crystal, case, theory, remark, nuclear quadrupole coupling constant C_Q of ⁶⁷Zn [MHz], ηQ
amorphous indium-zinc oxide (1:5 In:Zn), "Zn atom (neighbours O at 1.90, 1.94 and 2.01 Å; H at 1.80 Å; nearest metal Zn at 2.83 Å; 1.8 Å from the defect) at an O vacancy holding one H (charge +1; as H on metal; the missing O was bonded to 1 In and 3 Zn; nearest metals In at 2.0 Å, Zn at 2.1 Å, Zn at 2.3 Å, Zn at 3.1 Å and Zn at 3.2 Å)", HSE06 on r2SCAN geometries, such values missed their lab check; a learned potential made the glass, -24.2, 0.44